Benchmark for Cu2Al3 (P-3m1)

Lattice constant c. In the lab it is 5.094 Å (τ3). Calculations give 5.045 Å with GGA-PBE, 4.984 Å with GGA-PBEsol and 4.991 Å with r²SCAN.

Lattice constant a. In the lab it is 4.106 Å (τ3). Calculations give 4.1 Å with r²SCAN, 4.143 Å with GGA-PBE and 4.098 Å with GGA-PBEsol.